Computed values

At the ωB97X-D3(BJ) level, the gas-phase abstraction Cu(P(CH3)3)(acac) + O → Cu(P(CH2)(CH3)2)(acac) + OH (acac: acetylacetonate) shows a S(products) − S(reactants) at 298 K and 1 bar of 19.4 J/(mol K) and a ZPE correction to ΔH_rxn of -11.5 kJ mol⁻¹. According to HSE06 on r2SCAN+rVV10 geometries, (Zn, Zr)-codoped w-AlN with Zn on 8.33% and Zr on 8.33% of cation sites (biaxially strained (0%) (0001) film, single Al₄₀Zn₄Zr₄N₄₈ SQS, coherent polarization reversal through the layered hexagonal phase) (remark: not checked against measurements) has a ferroelectric switching energy barrier of 353.6 meV per formula unit. At the RPBE//r2SCAN+rVV10 level, the reaction O-H* + InMe3 → O-InMe2* + CH4 (first ligand exchange) on amorphous Al₂O₃ with 7.2×10¹⁴ OH/cm² (A = 1.11 nm² per surface cell) (remark: not checked against measurements; one patch of a glass that a learned potential made) shows an E_ads before reaction (negative = bound) of -0.15 eV, a reaction energy with both reactants and products at infinite separation of -1.25 eV, a pre-desorption reaction energy, from separated reactants to adsorbed products of -1.17 eV and a desorption energy E_des (gaseous product) of -0.08 eV. According to r2SCAN ΔSCF on r2SCAN+rVV10 geometries, a surface O atom (bonded to 2 Sn, and to Ga of the adsorbate; 0.7 Å below the adsorbate-free surface's top heavy atom) beside the adsorbed product of the step O-H* + GaEt3 → O-GaEt2* + C2H6 on hydroxylated rutile SnO2(110), with 4.7 terminal OH and 4.7 bridging OH per nm² (coverage 0.78 per nm²) (remark: its lab check passed, but had no case like this; the product may have lower forms) has an E_B(O 1s) (adsorbate-free surface E_vac = 0, calibrated to one experimental line) of 536.00 eV, an O 1s BE shift from the substrate signal of -0.01 eV, an initial-state component of the O 1s binding energy shift with respect to the substrate line of -0.09 eV and a final-state relaxation term in BE(O 1s) − BE(substrate O 1s) of 0.08 eV. According to optB86b-vdW on r2SCAN geometries, Cr migration by the vacancy mechanism in HfN (Fm-3m) (on Hf's site, paired with a vacancy of Hf) (remark: the same calculation in r2SCAN missed its lab check) has an activation energy of diffusion at a fixed vacancy concentration of 3.18 eV. According to LAK on r2SCAN geometries, an O atom (bonded to 2 In and 2 Zn at 1.92 to 2.40 Å) in indium zinc oxide (amorphous, 1 In per 2 Zn) (quenched structure 4, no defects) (remark: such values missed their lab check; a learned potential made the glass) has a C_Q (e²qQ/h) of ¹⁷O of -2.12 MHz. At the ωB97M-V//r2SCAN+rVV10 level, the etch reaction CaF2(s) + PMe3(g) → CaF2(PMe3)(g) of bulk CaF2 (Fm-3m) (remark: only r2SCAN+rVV10 has a lab check's verdict) shows an energy of the overall reaction per atom removed of 3.76 eV. At the PBEsol on rescaled r2SCAN geometries level, the Si_Mo–Cl_Mo defect pair in cubic Mo (Im3̄m, no. 229) (separated by 3.25 Å, their lattice sites by 3.15 Å, 2 host atoms adjacent to both, 108-site supercell) (remark: the same calculation in r2SCAN missed its lab check on indium's pairs in Cu and Ag; may not be converged with the k-mesh) shows a binding energy (positive for attraction) of 0.046 eV. At the ωB97M-V/SMD//B3LYP-D4 level, the aqueous cleavage of the Si-O bond of Si(OSiH3)3-OH (a cluster model of SiO2) by OH⁻ with N(CH3)4⁺ (3 additional explicit water molecules, 1 M preassociated etchant, associative pathway) (remark: this method missed its lab check; the change with temperature is unreliable) shows a ΔG‡(80 °C, largest rise from reactants or any earlier minimum) of 66.7 kJ mol⁻¹ and a log10 of the per-bond transition state theory rate in s⁻¹ at 80 °C with 1 M preformed etchant complex of 3.0. At the transition-state theory on r2SCAN+rVV10 level, the reaction Si-O + H2 → Si-H + H-O of one molecule with one Si-O bond in densified vitreous SiO₂ (one typical bond, r = 1.61 Å, θ(Si–O–Si) = 142°, nearest neighbors of attacked Si: 4 O, of leaving O: 2 Si) (remark: not checked against measurements; the glass is a bond-switching model; may be several orders of magnitude too high; no tunnelling or back reaction) shows a base-10 logarithm of the unimolecular rate constant in s⁻¹ for reaction of the pre-reactive complex at 25 °C of -36.0 and a log₁₀ k_eff (effective rate per bond in s⁻¹, equilibrium with 1 bar gas, 25 °C) of -42.0. According to PBEsol, perovskite SrTiO₃ with 4 Sr replaced by Ba in a supercell of 8 formula units (one quasi-random cell, (111) film at -2% biaxial strain, space group Cc, pseudocubic axes a ≤ b ≤ c, single domain at 0 K and fixed strain) (remark: the same calculation in r2SCAN+rVV10 missed its lab check; functionals disagree on whether it's polar; for one orientation of the dopants; seems to include a switch that may be irreversible; the cell is polar, so this may be a frozen ferroelectric's response; omits the quantum motion that keeps real SrTiO3 non-polar) has an out-of-plane dielectric constant between fields of ±1 MV/cm of 352, an out-of-plane induced polarization at 1 MV/cm (stiffer sense) of 8.12 μC cm⁻² and an out-of-plane energy storage density at 1 MV/cm (stiffer polarity) of 3.65 J/cm³. According to optB88-vdW//rev-vdW-DF2, Al(CH3)2(Cp)* ⟶ Al(CH₃)₂* + (Cp)* on Al/Ru-terminated RuAl (110) (remark: the same calculation in rev-vdW-DF2 missed its lab check; an adsorbate's ring lies on the surface, and has nearly left its metal; further bonds break past the saddle) has an E_TS − E_IS, with the adsorbed reactant as initial state of 0.43 eV.